DFT results

rhombohedral Ge1 O6 Sn1 Zn2 in No. 146 was studied in rev-vdW-DF2 (remark: doubtful: it includes the strain energy of another functional's geometry), where its heat of formation equals -1.69 eV atom⁻¹.

Within AM05, monoclinic Hf1 Mo1 Si4 Ti2 in No. 6 is found to have a heat of formation of -0.73 eV atom⁻¹.

Within DFT (PBEsol), Ba2Cu3Se5 in Cmmm is found to have a heat of formation of -0.80 eV atom⁻¹.

Within DFT (PBEsol), hexagonal In1 Sn2 Ti6 in No. 189 is found to have a heat of formation of -0.22 eV atom⁻¹.